Relaxed structures from a DFT study of Y at the Σ9 (221)[1-10] symmetric tilt grain boundary in fcc Cu

They can include metastable forms and reference structures, such as a clean host or a free molecule. Learned potentials proposed many of the starting structures, and made any amorphous part.

A periodic cell (Cu160Y), relaxed in r2SCAN with the first 24 atoms held:
161
Lattice="5.0567 7.5851 0 -5.0567 7.5851 0 0 0 24.3459" pbc="T T T"
Cu 0 0.867 0.545
Cu -2.528 8.452 0.545
Cu 0 8.452 0.545
Cu 2.528 8.452 0.545
Cu -1.264 2.915 1.049
Cu 1.264 2.915 1.049
Cu -1.264 10.5 1.049
Cu 1.264 10.5 1.049
Cu -2.529 5.087 1.557
Cu 0 5.087 1.557
Cu 2.529 5.087 1.557
Cu 0 12.672 1.557
Cu -3.793 8.88 22.789
Cu -1.264 8.88 22.789
Cu 1.264 8.88 22.789
Cu 3.793 8.88 22.789
Cu -2.529 6.708 23.297
Cu 0 6.707 23.297
Cu 2.529 6.708 23.297
Cu 0 14.293 23.297
Cu -1.264 4.66 23.801
Cu 1.264 4.66 23.801
Cu -1.264 12.245 23.801
Cu 1.264 12.245 23.801
Cu -3.789 7.141 2.188
Cu -1.261 7.133 2.184
Cu 1.265 7.134 2.185
Cu 3.793 7.141 2.189
Cu 0.005 1.672 2.838
Cu 0.006 9.248 2.817
Cu -2.521 9.256 2.834
Cu 2.531 9.256 2.837
Cu -1.26 11.391 3.348
Cu 1.271 11.392 3.349
Cu -1.258 3.802 3.367
Cu 1.268 3.801 3.365
Cu -2.517 5.899 3.947
Cu 2.528 5.899 3.947
Cu 0.006 13.493 3.933
Cu 0.006 5.89 3.96
Cu -3.78 7.996 4.575
Cu -1.25 7.979 4.563
Cu 1.267 7.979 4.567
Cu 3.796 7.996 4.577
Cu -2.515 10.111 5.144
Cu 0.011 10.097 5.094
Cu 0.009 2.525 5.159
Cu 2.534 10.112 5.15
Cu -1.252 4.628 5.738
Cu 1.272 4.628 5.734
Cu -1.254 12.233 5.684
Cu 1.276 12.233 5.686
Cu -2.505 6.731 6.322
Cu 2.53 6.731 6.323
Cu 0.012 14.336 6.308
Cu 0.012 6.709 6.352
Cu -3.775 8.844 6.934
Cu -1.242 8.812 6.896
Cu 1.274 8.809 6.908
Cu 3.797 8.844 6.938
Cu 0.015 10.918 7.357
Cu 0.013 3.356 7.514
Cu -2.497 10.952 7.472
Cu 2.525 10.958 7.483
Cu -1.253 13.079 8.029
Cu 1.284 13.082 8.03
Cu -1.257 5.458 8.132
Cu 1.284 5.458 8.122
Cu 0.024 7.515 8.736
Cu -5.043 7.6 8.711
Cu -2.488 7.581 8.684
Cu 2.541 7.557 8.7
Cu -1.228 9.656 9.209
Cu 1.275 9.659 9.22
Cu -1.269 2.123 9.307
Cu 1.309 2.112 9.306
Cu 0.01 11.711 9.561
Cu -2.572 4.212 9.842
Cu 2.597 4.205 9.809
Cu 0.023 4.202 9.867
Cu 3.757 6.29 10.432
Cu -3.675 6.351 10.38
Cu -1.222 6.213 10.618
Cu 1.281 6.201 10.622
Cu -2.362 8.435 11.039
Cu 0.038 8.411 11.032
Cu 2.443 8.407 11.006
Y 0.032 0.913 11.636
Cu -1.331 3.229 11.636
Cu 1.412 3.226 11.625
Cu 1.319 10.415 11.625
Cu -1.21 10.469 11.581
Cu 0.135 12.437 11.656
Cu -2.622 6.686 12.687
Cu 2.628 6.718 12.701
Cu 0.011 6.779 12.722
Cu -0.006 14.055 13.19
Cu -1.206 4.766 13.366
Cu 1.248 4.766 13.352
Cu -1.389 12.097 13.426
Cu 1.44 12.085 13.514
Cu -2.56 9.991 13.711
Cu 2.619 9.987 13.737
Cu 0.026 2.636 13.846
Cu 0.021 10.026 13.761
Cu -1.274 7.998 14.411
Cu 1.306 7.999 14.421
Cu -3.798 8.028 14.499
Cu 3.836 8.03 14.513
Cu -2.523 5.947 15.123
Cu 2.576 5.934 15.106
Cu 0.023 5.958 15.118
Cu 0.028 13.369 15.334
Cu -1.278 3.794 15.636
Cu 1.311 3.795 15.632
Cu -1.248 11.279 15.679
Cu 1.281 11.271 15.726
Cu 0.017 1.714 16.239
Cu -2.514 9.246 16.217
Cu 0.015 9.203 16.203
Cu 2.548 9.24 16.23
Cu -3.78 7.185 16.901
Cu -1.257 7.17 16.864
Cu 1.293 7.163 16.861
Cu 3.813 7.177 16.9
Cu -2.531 5.045 17.437
Cu 0.014 5.039 17.414
Cu 2.561 5.042 17.427
Cu 0.013 12.581 17.539
Cu -1.261 2.937 17.999
Cu 1.288 2.938 17.997
Cu -1.245 10.483 18.02
Cu 1.272 10.478 18.039
Cu 0.011 0.861 18.633
Cu -2.515 8.43 18.633
Cu 0.014 8.41 18.627
Cu 2.541 8.425 18.636
Cu -3.783 6.326 19.227
Cu -1.255 6.313 19.196
Cu 1.278 6.31 19.194
Cu 3.804 6.323 19.226
Cu -2.525 4.189 19.771
Cu 0.009 4.188 19.76
Cu 2.545 4.188 19.766
Cu 0.009 11.76 19.816
Cu -1.259 2.108 20.395
Cu 1.273 2.108 20.393
Cu -1.255 9.68 20.403
Cu 1.271 9.678 20.408
Cu 0.006 0.018 20.994
Cu -2.52 7.596 20.991
Cu 0.006 7.586 20.986
Cu 2.532 7.593 20.991
Cu -1.259 5.457 21.506
Cu 1.27 5.456 21.505
Cu -1.261 13.046 21.52
Cu 1.27 13.047 21.521
Cu 0.003 3.345 22.156
Cu -2.526 10.929 22.157
Cu 0.002 10.923 22.174
Cu 2.531 10.93 22.159

A periodic cell (Cu159Y), relaxed in r2SCAN with the first 24 atoms held:
160
Lattice="5.0567 7.5851 0 -5.0567 7.5851 0 0 0 24.3459" pbc="T T T"
Cu 0 0.867 0.545
Cu -2.528 8.452 0.545
Cu 0 8.452 0.545
Cu 2.528 8.452 0.545
Cu -1.264 2.915 1.049
Cu 1.264 2.915 1.049
Cu -1.264 10.5 1.049
Cu 1.264 10.5 1.049
Cu -2.529 5.087 1.557
Cu 0 5.087 1.557
Cu 2.529 5.087 1.557
Cu 0 12.672 1.557
Cu -3.793 8.88 22.789
Cu -1.264 8.88 22.789
Cu 1.264 8.88 22.789
Cu 3.793 8.88 22.789
Cu -2.529 6.708 23.297
Cu 0 6.707 23.297
Cu 2.529 6.708 23.297
Cu 0 14.293 23.297
Cu -1.264 4.66 23.801
Cu 1.264 4.66 23.801
Cu -1.264 12.245 23.801
Cu 1.264 12.245 23.801
Cu -3.793 7.158 2.203
Cu -1.262 7.153 2.175
Cu 1.269 7.157 2.202
Cu 3.795 7.156 2.211
Cu 0.005 1.704 2.846
Cu -2.524 9.295 2.84
Cu 0.008 9.295 2.84
Cu 2.536 9.289 2.846
Cu -1.258 3.827 3.373
Cu 1.271 3.838 3.376
Cu -1.258 11.435 3.383
Cu 1.27 11.423 3.376
Cu -2.517 5.936 3.939
Cu 0.004 5.935 3.939
Cu 2.536 5.95 3.978
Cu 0.008 13.535 3.978
Cu -1.253 8.046 4.539
Cu -3.783 8.067 4.59
Cu 1.277 8.068 4.59
Cu 3.804 8.065 4.602
Cu 0.017 2.584 5.193
Cu -2.512 10.181 5.177
Cu 0.009 10.182 5.176
Cu 2.538 10.17 5.192
Cu -1.25 4.679 5.728
Cu 1.276 4.698 5.732
Cu 1.28 12.284 5.731
Cu -1.251 12.31 5.77
Cu -2.52 6.802 6.267
Cu 0.025 6.801 6.266
Cu 2.547 6.864 6.353
Cu 0.016 14.45 6.354
Cu -1.244 8.883 6.897
Cu -3.762 8.969 7.012
Cu 1.273 8.97 7.01
Cu 3.812 8.963 7.007
Cu 0.014 11.049 7.55
Cu 0.015 3.466 7.576
Cu -2.504 11.048 7.551
Cu 2.551 11.051 7.573
Cu -1.241 5.594 8.022
Cu 1.336 5.572 8.04
Cu 1.237 13.157 8.038
Cu -1.241 13.238 8.114
Cu -2.593 7.54 8.603
Cu 0.111 7.542 8.603
Cu 0.006 0.19 8.794
Cu 2.569 7.772 8.792
Cu -1.244 2.289 9.516
Cu 1.155 2.315 9.512
Cu 1.415 9.893 9.507
Y -1.246 9.546 9.672
Cu -2.481 4.581 9.84
Cu 0.011 4.585 9.843
Cu 2.524 4.538 9.87
Cu 0.061 12.117 9.865
Cu 3.819 6.52 10.53
Cu -3.761 6.588 10.515
Cu 1.282 6.594 10.514
Cu -1.24 6.656 10.523
Cu -0.009 3.076 11.598
Cu 2.557 10.662 11.598
Cu -2.58 10.723 11.726
Cu 0.073 10.727 11.729
Cu -3.756 8.588 11.928
Cu 1.252 8.59 11.929
Cu 3.805 8.556 11.924
Cu -1.25 8.595 12.255
Cu 2.535 6.511 12.643
Cu 0.027 14.097 12.644
Cu -2.508 6.511 12.654
Cu 0.013 6.51 12.654
Cu -1.252 4.448 13.245
Cu 1.241 4.477 13.3
Cu -1.253 12.054 13.293
Cu 1.314 12.063 13.302
Cu 0.01 2.307 13.857
Cu 2.542 9.893 13.857
Cu -2.529 9.917 13.951
Cu 0.023 9.918 13.952
Cu -3.775 7.818 14.409
Cu 1.272 7.816 14.408
Cu 3.805 7.813 14.396
Cu -1.252 7.798 14.531
Cu 2.536 5.738 15.043
Cu 0.014 13.322 15.042
Cu -2.507 5.734 15.056
Cu 0.001 5.733 15.054
Cu -1.255 3.628 15.625
Cu 1.265 3.639 15.65
Cu -1.255 11.233 15.666
Cu 1.283 11.225 15.651
Cu 0.01 1.524 16.209
Cu 2.538 9.109 16.209
Cu -2.522 9.115 16.259
Cu 0.012 9.116 16.26
Cu -3.783 7.031 16.809
Cu 1.27 7.031 16.81
Cu 3.8 7.034 16.803
Cu -1.257 7.026 16.863
Cu -2.519 4.934 17.412
Cu 0.005 4.934 17.412
Cu 2.534 4.943 17.415
Cu 0.01 12.528 17.414
Cu -1.256 2.829 17.986
Cu 1.269 2.834 18.001
Cu -1.257 10.425 18.014
Cu 1.275 10.42 18.001
Cu 0.008 0.749 18.595
Cu -2.524 8.336 18.617
Cu 0.009 8.336 18.617
Cu 2.536 8.334 18.595
Cu -3.785 6.247 19.18
Cu -1.258 6.242 19.197
Cu 1.27 6.248 19.18
Cu 3.799 6.249 19.177
Cu -2.522 4.129 19.758
Cu 0.004 4.13 19.758
Cu 2.532 4.135 19.763
Cu 0.007 11.72 19.763
Cu -1.261 2.047 20.376
Cu 1.266 2.05 20.384
Cu -1.26 9.636 20.39
Cu 1.27 9.635 20.384
Cu -2.526 7.554 20.981
Cu 0.003 7.554 20.983
Cu 2.532 7.554 20.976
Cu 0.004 15.139 20.975
Cu -1.261 5.429 21.506
Cu 1.266 5.433 21.501
Cu -1.262 13.019 21.501
Cu 1.268 13.018 21.501
Cu 0.001 3.328 22.147
Cu -2.527 10.914 22.15
Cu 0.002 10.914 22.15
Cu 2.531 10.913 22.148

A periodic cell (Cu160), relaxed in r2SCAN with the first 24 atoms held:
160
Lattice="5.0567 7.5851 0 -5.0567 7.5851 0 0 0 24.3459" pbc="T T T"
Cu 0 0.867 0.545
Cu -2.528 8.452 0.545
Cu 0 8.452 0.545
Cu 2.528 8.452 0.545
Cu -1.264 2.915 1.049
Cu 1.264 2.915 1.049
Cu -1.264 10.5 1.049
Cu 1.264 10.5 1.049
Cu -2.529 5.087 1.557
Cu 0 5.087 1.557
Cu 2.529 5.087 1.557
Cu 0 12.672 1.557
Cu -3.793 8.88 22.789
Cu -1.264 8.88 22.789
Cu 1.264 8.88 22.789
Cu 3.793 8.88 22.789
Cu -2.529 6.708 23.297
Cu 0 6.707 23.297
Cu 2.529 6.708 23.297
Cu 0 14.293 23.297
Cu -1.264 4.66 23.801
Cu 1.264 4.66 23.801
Cu -1.264 12.245 23.801
Cu 1.264 12.245 23.801
Cu -3.79 7.168 2.22
Cu -1.261 7.168 2.22
Cu 1.267 7.168 2.22
Cu 3.795 7.168 2.22
Cu 0.007 1.727 2.858
Cu -2.522 9.312 2.857
Cu 0.007 9.312 2.857
Cu 2.535 9.312 2.857
Cu -1.257 3.867 3.395
Cu 1.272 3.867 3.395
Cu -1.257 11.452 3.395
Cu 1.271 11.452 3.395
Cu -2.521 5.972 3.993
Cu 0.008 5.972 3.993
Cu 2.536 5.972 3.993
Cu 0.008 13.557 3.993
Cu -3.781 8.099 4.61
Cu -1.253 8.099 4.61
Cu 1.276 8.099 4.61
Cu 3.804 8.099 4.611
Cu 0.013 2.636 5.211
Cu -2.515 10.221 5.211
Cu 0.013 10.221 5.211
Cu 2.542 10.221 5.211
Cu -1.25 4.75 5.788
Cu 1.278 4.75 5.788
Cu -1.25 12.335 5.788
Cu 1.278 12.335 5.788
Cu -2.51 6.897 6.363
Cu 0.019 6.897 6.363
Cu 2.547 6.898 6.363
Cu 0.018 14.483 6.363
Cu -3.773 8.998 7.02
Cu -1.245 8.997 7.019
Cu 1.284 8.998 7.019
Cu 3.812 8.998 7.02
Cu 0.019 3.51 7.599
Cu -2.51 11.095 7.599
Cu 0.019 11.095 7.599
Cu 2.547 11.095 7.599
Cu -3.769 5.702 8.106
Cu -1.24 5.702 8.106
Cu 1.288 5.702 8.106
Cu -1.24 13.287 8.107
Cu 0.025 0.219 8.802
Cu -2.504 7.804 8.802
Cu 0.025 7.804 8.802
Cu 2.553 7.804 8.802
Cu -1.24 2.284 9.495
Cu 1.288 2.284 9.495
Cu -1.24 9.868 9.495
Cu 1.289 9.869 9.495
Cu -2.495 4.516 9.846
Cu 0.033 4.516 9.846
Cu 2.561 4.515 9.846
Cu 0.033 12.1 9.846
Cu -3.763 6.528 10.5
Cu -1.235 6.529 10.5
Cu 1.293 6.528 10.5
Cu 3.822 6.527 10.5
Cu 0.014 2.977 11.563
Cu -2.515 10.562 11.563
Cu 0.014 10.562 11.563
Cu 2.542 10.562 11.563
Cu -3.777 8.5 11.937
Cu -1.249 8.5 11.938
Cu 1.279 8.5 11.937
Cu 3.808 8.5 11.937
Cu -2.508 6.436 12.62
Cu 0.02 6.436 12.62
Cu 2.548 6.436 12.62
Cu 0.02 14.021 12.62
Cu -1.249 4.37 13.195
Cu 1.28 4.37 13.195
Cu -1.249 11.956 13.195
Cu 1.28 11.956 13.195
Cu 0.014 2.246 13.836
Cu -2.514 9.831 13.836
Cu 0.014 9.831 13.836
Cu 2.543 9.831 13.836
Cu -3.777 7.752 14.384
Cu -1.249 7.752 14.385
Cu 1.28 7.751 14.384
Cu 3.808 7.752 14.384
Cu -2.515 5.662 14.991
Cu 0.013 5.662 14.991
Cu 2.542 5.662 14.991
Cu 0.014 13.247 14.991
Cu -1.252 3.576 15.591
Cu 1.276 3.576 15.591
Cu -1.253 11.161 15.591
Cu 1.276 11.161 15.591
Cu 0.011 1.476 16.189
Cu -2.517 9.061 16.189
Cu 0.011 9.061 16.189
Cu 2.54 9.061 16.189
Cu -3.783 6.98 16.773
Cu -1.255 6.98 16.774
Cu 1.274 6.98 16.773
Cu 3.802 6.98 16.773
Cu -2.519 4.891 17.37
Cu 0.009 4.891 17.37
Cu 2.537 4.891 17.37
Cu 0.009 12.477 17.37
Cu -1.255 2.795 17.965
Cu 1.274 2.795 17.965
Cu -1.255 10.38 17.965
Cu 1.274 10.38 17.965
Cu 0.009 0.714 18.573
Cu -2.52 8.3 18.573
Cu 0.009 8.3 18.573
Cu 2.537 8.3 18.573
Cu -3.785 6.216 19.151
Cu -1.257 6.216 19.151
Cu 1.271 6.216 19.151
Cu 3.8 6.216 19.151
Cu -2.522 4.107 19.733
Cu 0.006 4.107 19.733
Cu 2.535 4.107 19.733
Cu 0.006 11.692 19.733
Cu -1.26 2.028 20.362
Cu 1.269 2.028 20.362
Cu -1.26 9.613 20.362
Cu 1.269 9.613 20.362
Cu -2.525 7.537 20.962
Cu 0.004 7.537 20.962
Cu 2.532 7.537 20.962
Cu 0.004 15.122 20.962
Cu -1.261 5.421 21.487
Cu 1.268 5.421 21.487
Cu -1.261 13.006 21.487
Cu 1.268 13.006 21.487
Cu 0.002 3.323 22.133
Cu -2.526 10.908 22.133
Cu 0.002 10.908 22.133
Cu 2.53 10.908 22.133

A slab (Cu159Y), relaxed in r2SCAN with the first 24 atoms held:
160
Lattice="5.0567 7.5851 0 -5.0567 7.5851 0 0 0 36.21" pbc="T T F"
Cu -3.795 8.882 16.549
Cu -1.267 8.882 16.549
Cu 1.262 8.882 16.549
Cu 3.79 8.882 16.549
Cu -2.531 6.708 17.066
Cu -0.002 6.707 17.066
Cu 2.526 6.708 17.066
Cu -0.002 14.293 17.066
Cu -1.267 4.665 17.564
Cu 1.262 4.665 17.564
Cu -1.267 12.25 17.564
Cu 1.262 12.25 17.564
Cu -0.002 0.872 18.65
Cu -2.531 8.457 18.65
Cu -0.002 8.457 18.65
Cu 2.526 8.457 18.65
Cu -1.267 2.915 19.148
Cu 1.262 2.915 19.148
Cu -1.267 10.5 19.148
Cu 1.262 10.5 19.148
Cu -2.531 5.089 19.665
Cu -0.002 5.089 19.665
Cu 2.526 5.089 19.665
Cu -0.002 12.674 19.665
Cu -2.526 6.701 6.481
Cu 0.002 6.701 6.481
Cu 2.531 6.701 6.481
Cu 0.002 14.287 6.481
Cu -1.262 4.63 6.992
Cu 1.266 4.63 6.991
Cu -1.262 12.215 6.991
Cu 1.266 12.215 6.992
Cu 0.002 2.544 7.544
Cu -2.526 10.129 7.544
Cu 0.002 10.129 7.545
Cu 2.53 10.129 7.545
Cu -3.79 8.056 8.108
Cu -1.262 8.056 8.108
Cu 1.266 8.056 8.108
Cu 3.795 8.056 8.108
Cu -2.526 5.918 8.775
Cu 0.002 5.918 8.775
Cu 2.531 5.918 8.775
Cu 0.002 13.504 8.775
Cu -1.262 3.784 9.338
Cu 1.266 3.784 9.338
Cu -1.262 11.369 9.338
Cu 1.266 11.369 9.338
Cu 0.002 1.676 9.928
Cu -2.526 9.261 9.928
Cu 0.002 9.261 9.928
Cu 2.53 9.261 9.928
Cu -3.791 7.175 10.537
Cu -1.263 7.175 10.537
Cu 1.266 7.175 10.537
Cu 3.794 7.175 10.537
Cu -2.528 5.055 11.121
Cu 0.001 5.055 11.121
Cu 2.529 5.055 11.121
Cu 0 12.64 11.121
Cu -1.264 2.941 11.711
Cu 1.264 2.941 11.711
Cu -1.264 10.526 11.711
Cu 1.264 10.526 11.711
Cu 0 0.848 12.33
Cu -2.528 8.433 12.33
Cu 0 8.433 12.33
Cu 2.528 8.433 12.33
Cu -3.792 6.33 12.911
Cu -1.263 6.329 12.911
Cu 1.265 6.33 12.911
Cu 3.793 6.33 12.912
Cu -2.529 4.203 13.487
Cu 0 4.203 13.486
Cu 2.528 4.203 13.486
Cu 0 11.789 13.487
Cu -1.264 2.109 14.117
Cu 1.264 2.109 14.117
Cu -1.264 9.694 14.117
Cu 1.264 9.694 14.117
Cu -0.001 0.018 14.722
Cu -2.529 7.602 14.721
Cu -0.001 7.602 14.722
Cu 2.527 7.603 14.722
Cu -1.265 5.471 15.247
Cu 1.263 5.471 15.246
Cu -1.265 13.056 15.247
Cu 1.263 13.056 15.247
Cu -0.001 3.353 15.89
Cu -2.529 10.938 15.889
Cu -0.001 10.938 15.889
Cu 2.527 10.938 15.89
Cu -3.794 7.145 20.323
Cu -1.265 7.143 20.317
Cu 1.264 7.145 20.323
Cu 3.792 7.145 20.328
Cu -0.002 1.677 20.969
Cu -2.53 9.262 20.965
Cu 0.001 9.263 20.965
Cu 2.529 9.262 20.969
Cu -1.266 3.808 21.497
Cu 1.26 3.81 21.492
Cu -1.266 11.397 21.491
Cu 1.265 11.395 21.492
Cu -2.529 5.901 22.094
Cu -0.001 5.901 22.094
Cu 2.527 5.903 22.1
Cu 0.001 13.488 22.099
Cu -3.795 7.995 22.729
Cu -1.264 7.994 22.715
Cu 1.267 7.995 22.729
Cu 3.793 7.995 22.738
Cu -0.002 2.535 23.309
Cu -2.53 10.125 23.294
Cu 0.004 10.125 23.294
Cu 2.532 10.12 23.309
Cu -1.264 4.642 23.887
Cu 1.263 4.642 23.881
Cu -1.264 12.233 23.885
Cu 1.266 12.227 23.881
Cu -2.528 6.735 24.495
Cu 0.002 6.735 24.495
Cu 2.535 6.732 24.519
Cu -0.005 14.317 24.518
Cu -3.799 8.84 25.092
Cu 1.272 8.84 25.091
Cu 3.793 8.838 25.116
Cu -1.263 8.85 25.062
Cu 0 3.384 25.68
Cu -2.529 10.964 25.658
Cu 0.002 10.965 25.657
Cu 2.531 10.97 25.68
Cu -1.261 5.482 26.287
Cu 1.264 5.48 26.275
Cu -1.261 13.052 26.331
Cu 1.27 13.065 26.275
Cu -2.521 7.591 26.86
Cu -0.001 7.592 26.86
Cu 2.553 7.551 26.931
Cu -0.019 15.136 26.931
Cu -1.261 2.126 27.449
Cu 1.256 2.112 27.425
Cu -1.262 9.696 27.408
Cu 1.278 9.698 27.424
Cu 2.49 4.228 28.043
Cu 0.046 11.814 28.043
Cu -2.512 4.266 28.107
Cu -0.009 4.266 28.107
Cu -3.74 6.351 28.652
Cu -1.261 6.356 28.674
Cu 1.219 6.351 28.652
Cu 0.029 0.901 29.241
Cu -2.528 8.444 29.226
Cu 0.005 8.443 29.226
Cu 2.504 8.486 29.241
Cu 1.296 2.976 29.749
Y 3.797 6.015 29.72
Cu -1.261 10.531 29.702
Cu 1.238 10.561 29.749
Cu -1.261 2.923 29.754

A slab (Cu159Y), relaxed in r2SCAN with the first 24 atoms held:
160
Lattice="5.0567 7.5851 0 -5.0567 7.5851 0 0 0 36.21" pbc="T T F"
Cu -3.795 8.882 16.549
Cu -1.267 8.882 16.549
Cu 1.262 8.882 16.549
Cu 3.79 8.882 16.549
Cu -2.531 6.708 17.066
Cu -0.002 6.707 17.066
Cu 2.526 6.708 17.066
Cu -0.002 14.293 17.066
Cu -1.267 4.665 17.564
Cu 1.262 4.665 17.564
Cu -1.267 12.25 17.564
Cu 1.262 12.25 17.564
Cu -0.002 0.872 18.65
Cu -2.531 8.457 18.65
Cu -0.002 8.457 18.65
Cu 2.526 8.457 18.65
Cu -1.267 2.915 19.148
Cu 1.262 2.915 19.148
Cu -1.267 10.5 19.148
Cu 1.262 10.5 19.148
Cu -2.531 5.089 19.665
Cu -0.002 5.089 19.665
Cu 2.526 5.089 19.665
Cu -0.002 12.674 19.665
Cu -2.526 6.701 6.481
Cu 0.003 6.701 6.481
Cu 2.531 6.7 6.481
Cu 0.003 14.286 6.481
Cu -1.261 4.629 6.991
Cu 1.267 4.629 6.991
Cu -1.262 12.214 6.991
Cu 1.267 12.214 6.991
Cu 0.003 2.543 7.544
Cu -2.525 10.128 7.544
Cu 0.003 10.128 7.544
Cu 2.531 10.129 7.544
Cu -3.79 8.055 8.108
Cu -1.261 8.055 8.107
Cu 1.267 8.055 8.108
Cu 3.795 8.055 8.107
Cu -2.525 5.918 8.775
Cu 0.003 5.918 8.774
Cu 2.531 5.918 8.774
Cu 0.003 13.503 8.775
Cu -1.262 3.784 9.338
Cu 1.267 3.784 9.338
Cu -1.262 11.369 9.338
Cu 1.267 11.368 9.338
Cu 0.003 1.675 9.927
Cu -2.525 9.261 9.928
Cu 0.003 9.261 9.927
Cu 2.531 9.261 9.927
Cu -3.791 7.174 10.537
Cu -1.262 7.174 10.536
Cu 1.266 7.174 10.537
Cu 3.795 7.174 10.537
Cu -2.528 5.054 11.121
Cu 0.001 5.054 11.121
Cu 2.529 5.055 11.121
Cu 0.001 12.64 11.121
Cu -1.264 2.94 11.71
Cu 1.265 2.94 11.71
Cu -1.264 10.525 11.711
Cu 1.265 10.525 11.711
Cu 0 0.848 12.33
Cu -2.528 8.432 12.33
Cu 0 8.432 12.33
Cu 2.529 8.433 12.33
Cu -3.792 6.329 12.912
Cu -1.263 6.329 12.91
Cu 1.265 6.329 12.911
Cu 3.794 6.33 12.911
Cu -2.528 4.203 13.486
Cu 0 4.203 13.486
Cu 2.529 4.203 13.486
Cu 0 11.788 13.486
Cu -1.264 2.109 14.117
Cu 1.264 2.109 14.117
Cu -1.264 9.693 14.117
Cu 1.264 9.694 14.117
Cu -0.001 0.018 14.722
Cu -2.529 7.602 14.721
Cu -0.001 7.602 14.721
Cu 2.527 7.603 14.722
Cu -1.265 5.471 15.246
Cu 1.263 5.471 15.247
Cu -1.265 13.056 15.247
Cu 1.263 13.056 15.247
Cu -0.001 3.353 15.89
Cu -2.529 10.938 15.889
Cu -0.001 10.938 15.889
Cu 2.527 10.938 15.889
Cu -3.794 7.144 20.322
Cu -1.265 7.143 20.322
Cu 1.263 7.144 20.321
Cu 3.792 7.145 20.323
Cu -0.002 1.679 20.967
Cu -2.531 9.262 20.967
Cu 0 9.263 20.967
Cu 2.528 9.264 20.967
Cu -1.266 3.81 21.494
Cu 1.263 3.809 21.495
Cu -1.266 11.393 21.491
Cu 1.262 11.394 21.494
Cu -2.53 5.901 22.096
Cu 0.001 5.901 22.097
Cu 2.529 5.9 22.097
Cu -0.002 13.485 22.097
Cu -3.796 7.994 22.723
Cu -1.265 7.998 22.721
Cu 1.266 7.994 22.722
Cu 3.792 7.996 22.728
Cu -0.002 2.536 23.304
Cu -2.528 10.118 23.306
Cu -0.001 10.119 23.305
Cu 2.53 10.122 23.304
Cu -1.265 4.644 23.886
Cu 1.262 4.639 23.885
Cu -1.265 12.218 23.881
Cu 1.265 12.225 23.885
Cu -2.526 6.742 24.496
Cu -0.004 6.742 24.496
Cu 2.529 6.73 24.502
Cu -0.003 14.316 24.501
Cu -3.796 8.838 25.083
Cu -1.264 8.846 25.108
Cu 1.266 8.839 25.083
Cu 3.792 8.841 25.1
Cu -0.004 3.38 25.679
Cu -2.529 10.959 25.676
Cu 0.001 10.958 25.676
Cu 2.533 10.965 25.678
Cu -1.263 5.485 26.281
Cu 1.252 5.479 26.269
Cu -1.263 13.047 26.273
Cu 1.278 13.064 26.268
Cu -2.529 7.579 26.89
Cu 0.001 7.58 26.89
Cu 2.532 7.558 26.887
Cu -0.003 15.143 26.886
Cu 1.263 2.099 27.411
Cu 1.268 9.684 27.412
Cu -1.263 2.109 27.451
Cu -1.263 9.732 27.512
Cu 2.494 4.245 28.066
Cu -2.504 4.272 28.091
Cu -0.022 4.272 28.092
Cu 0.036 11.831 28.067
Cu -3.795 6.308 28.688
Cu 1.269 6.308 28.69
Cu 3.794 6.258 28.703
Cu -1.263 6.36 28.685
Cu -0.015 0.779 29.239
Cu -2.538 8.436 29.249
Cu 0.013 8.436 29.25
Cu 2.547 8.364 29.239
Cu 1.152 2.868 29.683
Cu 1.378 10.452 29.683
Cu -1.263 2.885 29.753
Y -1.264 10.872 30.313
